When a W atom (bonded to 2 O at 2.10 to 2.18 Å and 8 W at 2.66 to 3.21 Å; bonded to the added O; in the electrode's outer plane) at interstitial O (1.2 Å outside the electrode's outer plane) in a stack of W(110)/a-SiO2/W(110) MIM structure with 1.8 added oxygen atoms per nm² is calculated with PBEsol ΔSCF on r2SCAN geometries (remark: atoms' shifts narrowly missed their lab check; one small model of the interface; the stack has a lower, rebuilt form), the core-level W 4f binding-energy shift (relative to the same atom without the defect) is 0.34 eV, the initial-state part of the W 4f shift (relative to the same atom without the defect) is 0.36 eV and the final-state (screening) part of the W 4f shift (relative to the same atom without the defect) is -0.02 eV.
We ran harmonic transition-state theory on rev-vdW-DF2 on the elementary step Ru(acac)2(CO)2* → Ru(CH3C(O)CHC(CH2)O)(acac)(CO)2* + H* on Ru(0001) with 15.7 Zn nm⁻² preadsorbed (1.59 nm² cell, acac: acetylacetonate) (remark: this method missed its lab check on clean surfaces' barriers; may be too fast, as any rise to the separated fragments isn't counted) and found that its log10 of the forward rate constant in s⁻¹ (200 °C) is -2.9, its log10 of the forward rate constant in s⁻¹ (300 °C) is -0.3, its log10 of the forward rate constant in s⁻¹ (400 °C) is 1.6 and its log10 of the reaction probability per collision from the gas (300 °C) is -14.9.
When gaseous AuF2 (name: gold difluoride) is calculated with G0W0@ωB97X-D3(BJ)//ωB97X-D3(BJ) (remark: not checked against measurements), the binding energy of occupied level 1 (counted from the highest, with levels of like energy grouped) is 12.2 eV, the binding energy of occupied level 2 (counted from the highest, with levels of like energy grouped) is 12.2 eV, the binding energy of occupied level 3 (counted from the highest, with levels of like energy grouped) is 12.5 eV, the binding energy of occupied level 4 (counted from the highest, with levels of like energy grouped) is 12.6 eV, the binding energy of occupied level 5 (counted from the highest, with levels of like energy grouped) is 12.9 eV and the binding energy of occupied level 6 (counted from the highest, with levels of like energy grouped) is 13.7 eV.
When the reaction GeCl4(g) → GeCl3* + Cl* (dissociative adsorption) at the two atoms of the upper terrace's last dimer (bare Si and bare Si) on otherwise H-covered Si(001)-2×1 with rebonded SB steps (4.73 nm² cell) is calculated with RPBE//r2SCAN+rVV10 (remark: not checked against measurements), the adsorption energy before reaction (negative if bound) is 0.26 eV and the reaction energy (from the separated reactants to the product) is -2.26 eV.
When dissolved Ni in Mo3Si [Pm-3n] (rich limits set by the pure elements or spontaneous vacancies, ignoring other compounds) is calculated with RPBE on r2SCAN geometries (remark: the same calculation in r2SCAN missed its lab check; this route is in doubt), the equilibrium activation energy of diffusion by Mo vacancies, from its most stable site (Mo-rich) is 4.89 eV and the equilibrium activation energy of diffusion by Mo vacancies, from its most stable site (Si-rich) is 3.19 eV.
We ran RPBE//rev-vdW-DF2 on the reaction (CH3)2NNH2* → N(CH3)2* + NH2* on Ir(111) precovered with 2.9 PF3 per nm² (1.03 nm² cell) (remark: any barrier to entering the layer is left out) and found that its energy of the transition state relative to the gas-phase reactant is -0.14 eV.
When the etch step (*Ge)(*GeH)2Ge(CH3) + HF(g) → (*Ge)(*GeH)GeF(CH3) + *GeH2 (HF breaking the Ge-Ge chain bond) on H-terminated Ge(110) (one H per surface Ge atom) (1.36 nm² cell) is calculated with transition-state theory on rev-vdW-DF2//r2SCAN+rVV10 (remark: r2SCAN+rVV10 missed its lab check on barriers), the log10 of the rate of crossing the barrier in s⁻¹ (from the gas at 1 Torr, per free site, 25 °C) is -25.7, the log10 of the rate of crossing the barrier in s⁻¹ (from the gas at 1 Torr, per free site, 250 °C) is -13.3, the log10 of the rate of crossing the barrier in s⁻¹ (from the gas at 1 Torr, per free site, 600 °C) is -6.6, the log10 of the rate constant of crossing the barrier in s⁻¹ (from the adsorbed state, 25 °C) is -19.4 and the log10 of the rate constant of crossing the barrier in s⁻¹ (from the adsorbed state, 250 °C) is -5.9.
We ran r²SCAN on an O atom (bonded to 1 In, 1 Ga and 2 Zn; 2.90 Å from the defect) at an O vacancy (charge +2; the missing O was bonded to 2 Ga and 1 Zn; nearest metals Ga at 2.0 Å, Zn at 2.1 Å, Zn at 2.7 Å, Ga at 3.2 Å and Ga at 3.2 Å) in amorphous In-Ga-Zn-O (In:Ga:Zn = 2:3:1) (remark: such values missed their lab check; a learned potential made the glass; includes a lasting rearrangement of the glass) and found that its quadrupole coupling C_Q of ¹⁷O is 3.50 MHz and its field-gradient asymmetry η is 0.50.
We ran r²SCAN on Ta at the Hf position in hafnium zirconate [Pc] (net spin 0 μB at charge -3 and 1 μB at charge -4) (remark: one charge would lose its carrier to a band; such energies were too low in their lab check) and found that its vertical photoionization energy (electron release from charge -4) is 0.93 eV.
When the gas-phase proton-transfer reaction Mo(OH)F5 + H2O → Mo(OH)2F4 + HF is calculated with PW6B95-D3(BJ)//ωB97X-D3(BJ) (remark: the same calculation in ωB97M-V missed its lab check on transition metals' reaction enthalpies), the reaction enthalpy at 298 K is 7.1 kJ/mol.
When a defect pair of Ti at the Si position and As at the Si position in 4H-carborundum (4H polytype, charge 0, spin 1/2, on the hexagonal site of Si and the quasi-cubic site of Si, about Cs symmetry, nucleus: Ti with 4 C at 2.01 to 2.13 Å, part of the defect and with the most spin) is calculated with r2SCAN on HSE06 geometries (remark: transition-metal guests' couplings missed their lab check; much of the isotropic part may be the PAW potential's error; the orbital term is left out, and may be large; in a test radical the isotropic part was over 25% off the all-electron value), the isotropic ⁴⁷Ti hyperfine coupling a is 12.6 MHz.
When a near-interface O vacancy complexed with 2 H atoms at HfO2/Si(001) (6.5 Å into the amorphous HfO2 from interface 1, the upper (001) face of Si against HfO2) is calculated with HISS (remark: one site in one model; the same calculation in HSE06 missed its lab check), the transition level above valence band of Si (+2/0) is 1.14 eV.
When Ti-alloyed polar Pca2₁ Hf0.5Zr0.5O2 with Ti on 12.5% of cation sites ((111) film at 0% biaxial strain, one quasi-random Hf14Zr14Ti4O64 cell, uniform polarization reversal through the tetragonal structure) is calculated with DFT-LDA (remark: the same calculation in r2SCAN+rVV10 missed its lab check; the tetragonal structure is distorted; real films switch at far lower fields), the intrinsic coercive field from the path's steepest slope (forward) is 10.3 MV/cm and the intrinsic coercive field from the path's steepest slope (backward) is 14.8 MV/cm.
We ran r2SCAN+rVV10 on the band of the bend of CH bonded to two C and Ru (mixed with the C-C stretch of CH bonded to two C and Ru; the 4th highest in wavenumber of 6 such; 2 modes per cell) at the reacting site before the step O-Ru(C5H5)(CO)2* + H2O → O-Ru(OH)(CO)2* + CpH (earlier: RuCpEt(CO)2 binds at O-H and loses Et as C2H6) on α-cristobalite SiO2(101) with 4.9 single silanols per nm² (1.6 nm² cell) (remark: such values missed their lab check in r2SCAN+rVV10) and found that its harmonic wavenumber of the band's lowest mode is 1015 cm-1 and its harmonic wavenumber of the band's highest mode is 1030 cm-1.
When Pt on V's site in V2N [P-31m] is calculated with r²SCAN (remark: not checked against measurements), the solution energy (against bulk Pt and bulk V) is 3.21 eV.
We ran HSE on a defect pair of Y at the Al position and Li at the Al position in 2H-aluminium nitride (charge -1, spin 1/2, about Cs symmetry, nucleus: N with 2 Al at 1.84 Å, 1 Y at 2.16 Å and 1 Li at 2.18 Å, with the most spin) and found that its principal ¹⁴N hyperfine value (smallest in size) is -6.87 MHz, its principal ¹⁴N hyperfine value (middle in size) is -7.43 MHz, its principal ¹⁴N hyperfine value (largest in size) is 91.9 MHz and its core-polarization part of the isotropic ¹⁴N hyperfine coupling is -32.5 MHz.
We ran r2SCAN+rVV10 on the reaction PH3(g) → PH2* + H* (dissociative adsorption) at the two atoms of one dimer (bare As and bare As) on clean AlAs(001) c(4×4)β (the dimer is the middle one of its block, 1.28 nm² cell) (remark: other bonds change too) and found that its change in the cell's outward dipole (with the products adsorbed, from the surface before the step) is 0.27 e Å.
We ran optB88-vdW on rev-vdW-DF2 geometries on an ordered monolayer of the phosphonic acid C11H25O4P (R-PO(OH)2 → RPO3H* + H*, R = 11-hydroxyundecyl, H* on a surface anion) on clean wurtzite ZnO(10-10) slab (2.39 molecules per nm², 2 per cell) (remark: not checked against measurements; protons moved, so the layer isn't quite the equation's product) and found that its reaction energy per molecule (from the uncoated surface and the gas, negative if favourable) is -4.48 eV.
We ran LAK on r2SCAN geometries on an O atom (bonded to 3 In; to 4 In without the defect; 2.92 Å from the defect) at an O vacancy (charge +2; the missing O was bonded to 3 In and 1 Ga; nearest metals Ga at 2.2 Å, In at 2.3 Å, In at 2.8 Å and Ga at 3.9 Å) in amorphous In-Ga-Zn-O (In:Ga:Zn = 10:1:1) (remark: such values missed their lab check; a learned potential made the glass; includes a lasting rearrangement of the glass) and found that its quadrupole coupling C_Q of ¹⁷O is -3.82 MHz.
When atomic O adlayer on Al/Ru-terminated RuAl(110) (1.01 nm² cell) is calculated with RPBE//rev-vdW-DF2 (remark: not checked against measurements; the surface itself rearranges; at best metastable in rev-vdW-DF2; may be far too high, as forms that rebuild the surface were set aside), the mean formation energy per adsorbate (15.8 per nm², against O2(g)) is -2.36 eV.
We ran r2SCAN+rVV10 on an O atom (in C2H7GaNO; bonded to H and Ga; accepting an H bond from O) of the adsorbed product of the step O-Ga(NMe2)2* + H2O → O-Ga(NMe2)(OH)* + HNMe2 (earlier: Ga(NMe2)3 monomer binds at O-H and loses NMe2 as HNMe2) on a-InGaZnO4 with OH coverage of 6.9 nm⁻² (coverage 0.86 per nm²) (remark: one small patch, and a learned potential made the glass; the surface is metastable, as it has a lower form; the product may have lower forms) and found that its bond length O-H is 0.96 Å, its bond length O-Ga is 1.82 Å, its hydrogen-bond length from H to its acceptor (accepted from O) is 1.84 Å and its height above the adsorbate-free surface's top heavy atom is 0.1 Å.
When a surface Si atom (bonded to 4 Ni and Si, and to Hf of the adsorbate; 0.2 Å above the adsorbate-free surface's top heavy atom) beside intact adsorbed Hf(NMe2)4 on bare NiSi(010), in the setting Pnma, whose b is the shortest axis (coverage 0.44 per nm²) is calculated with PBEsol ΔSCF on r2SCAN+rVV10 geometries (remark: its lab check passed, but had no case like this; the thin slab distorts; the surface is metastable, as it has a lower form; partly dissociated, with a bond stretched by over 18%), the core-level Si 2p3/2 binding energy (from the Fermi level, calibrated to one measured line) is 98.95 eV and the core-level Si 2p3/2 binding-energy shift (relative to the substrate's own line) is -0.82 eV.
We ran r2SCAN ΔSCF on r2SCAN+rVV10 geometries on a C atom (in C5HF6O2; bonded to O and 2 C, and to N of the surface) of reacted hexafluoroacetylacetone (enol) (split into C5HF6O2 (on Ga and N) and H (on N)) on pristine GaN (10-10) facet (coverage 1.01 per nm²) (remark: its lab check passed, but had no case like this; other products may be lower) and found that its core-level C 1s binding energy (from the vacuum level of the adsorbate-free surface, calibrated to one measured line) is 292.60 eV.
We ran rev-vdW-DF2 on SiH2I2 adsorbed on Co/Si-terminated CoSi(100) precovered with 20.5 Co per nm² (1.17 nm² cell) (remark: this method missed its lab check on clean surfaces; an adsorbed state may be short-lived; it may split as it lands; an adsorbate has partly split; it binds differently on the clean surface) and found that its change in adsorption energy from the clean surface (positive if weaker) is 1.03 eV.